Simulation summary

crystal; space group; case; functional; remark; result
ordered Ge1.75Si0.25C; P3m1, no. 156; point defect Si_Ge (q = 0) (site 3 of 7), cell size N_atoms = 36; BEEF-vdW; -; density of states within about 0.4 eV of the Fermi level 0.179 states/eV per atom
SnGaMgN3; Cc, no. 9; point defect Ga_Sn (q = 0), cell size N_atoms = 36; hybrid DFT (HSE06); doubtful: a missing or small moment may come from starting with too little spin, or none; "computed widest gap near the Fermi level 2.418 eV; computed gap between filled and empty levels 0.000 eV"
ZnKSb; P-6m2, no. 187; (11-20) face, 4.5 Å thick layer; PET-OMat-S (machine-learned potential); -; surface energy 0.33 J/m²
AgBa2; P-3m1, no. 164; (10-10) face, 8.2 Å thick layer; TM; doubtful: it includes the strain energy of another functional's geometry; surface energy 0.48 J/m²
Co4Pt5Cu; P4/mmm; -; r2SCAN+rVV10; -; "density of states within about 0.2 eV of the Fermi level 0.698 states/eV per atom; spin polarisation near the Fermi level -56.59 %; largest spin moment on one atom 2.192 μB"
Al2Co3W; P4/mmm, no. 123; (101) face, 7.9 Å thick layer; DFT (r2SCAN); doubtful: the cells may be in different spin or electronic states, so their differences needn't come from the stated change; surface energy 3.07 J/m²
ordered PtSe1.5Te0.5; C2/m, no. 12; -; DFT (r2SCAN); -; computed band gap 0.00 eV
NbMnRh6; P4/mmm; neutral Mn vacancy, 32-atom cell, from the pure elements; SevenNet-0 (machine-learned potential); -; formation energy 1.76 eV